Computed values

With rev-vdW-DF2, we obtain for the reaction Mo((CH3)3CN)2* → Mo(CH3C(CH2)(CH3)N)((CH3)3CN)* + H* on Si-terminated Mo5Si3(110) a C-H bond length in the transition state (breaking bond) of 1.61 Å, a TS imaginary mode frequency with a frozen slab (absolute value) of 738 cm⁻¹, a Bader charge on the adsorbate in the transition state (net) of -0.69 e and a ΔE_ZPE‡ for the forward reaction of -0.13 eV.
Calculations on the reaction Cu(Me-amd)* → Cu(CH3NC(CH2)NCH3)* + H* on Al/Cu-terminated θ-CuAl2(101) (Me-amd: N,N'-dimethylacetamidinate) with rev-vdW-DF2 yield a C-H bond length in the transition state (breaking bond) of 1.75 Å, a TS imaginary mode frequency with a frozen slab (absolute value) of 795 cm⁻¹, a Bader charge on the adsorbate in the transition state (net) of -2.48 e and a ΔE_ZPE‡ for the forward reaction of -0.19 eV.
With rev-vdW-DF2, we obtain for cyclo[C(CHCH₃)CHCHCHCH]* -> cyclo[C(CHCH₂)CHCHCHCH]* + H* on Al-terminated NiAl(100) (remark: the barrier may be too low, as DFT didn't follow the whole path) a C-H bond length in the transition state (breaking bond) of 1.73 Å, a TS imaginary mode frequency with a frozen slab (absolute value) of 452 cm⁻¹, a Bader charge on the adsorbate in the transition state (net) of -2.73 e and a ΔE_ZPE‡ for the forward reaction of -0.17 eV.
Calculations on (CH₃)₃CNH₂* → CH₃C(CH₂)(CH₃)NH₂* + H* on Ru(0001) with 2.9 trimethylenemethane units per nm² preadsorbed (1.02 nm² cell, tmm: trimethylenemethane) with rev-vdW-DF2 yield a C-H bond length in the transition state (breaking bond) of 1.53 Å, a TS imaginary mode frequency with a frozen slab (absolute value) of 1016 cm⁻¹, a Bader charge on the adsorbate in the transition state (net) of -0.07 e and a ΔE_ZPE‡ for the forward reaction of -0.10 eV.